Simulation summary

rhombohedral BiAlO3 (R3c) by HSE06 → calculated energy band gap 4.14 eV
P2 S7 (P1̄, triclinic) by r2SCAN+rVV10 → net magnetic moment μ 0.00 μ_B/atom
cesium rubidium potassium phosphide Cs₂RbK₆P₃ (P3̄m1, trigonal), (101̄0) face by r²SCAN → surface formation energy 0.20 J m-2
Y4ZrSi (Cmcm) by r²SCAN → ρ_calc 4.61 g/cm³, energy relative to the most stable decomposition products 134 meV per atom, energy of cohesion 4.72 eV/atom, DOS at EF 0.76 per eV per atom
gold scandium ruthenium oxide Au₂ScRuO₆ (Imma, orthorhombic) by r2SCAN+rVV10 → V/N 12.2 Å³ per atom
Ca2WAl (P4/nmm) by r²SCAN → ρ_calc 4.77 g/cm³, energy relative to the most stable decomposition products 346 meV per atom, energy of cohesion 3.75 eV/atom, DOS at EF 0.59 per eV per atom
ordered Ta₀.₅Nb₀.₅Sb (C2/m, monoclinic) by r2SCAN+rVV10 → net magnetic moment μ 0.00 μ_B/atom
Ge1 Li8 Mn3 O9 (Cm, monoclinic) by r2SCAN+U (remark: the magnetic order is undecided) → largest site-resolved magnetic moment 3.94 μ_B, magnetization 0.26 T, lowest energy among non-FM spin configurations, referenced to FM -145.1 meV per magnetic atom
Cd2Ru2O7 (Fd-3m), (311) surface by r²SCAN (remark: may be polar) → surface formation energy 1.49 J m-2
Fe4 Ge1 La1 Rh2 Si5 Y2 (Cmcm, orthorhombic) by r²SCAN → ρ_calc 6.40 g/cm³, energy of cohesion 5.33 eV/atom, DOS at EF 0.396 per eV per atom
intermetallic Nb₁₂MoSn₃ (Pmmm, orthorhombic) by r²SCAN → V/N 18.4 Å³ per atom
α-Zn2V2O7 (C2/c) by r²SCAN → formation energy -2.24 eV/atom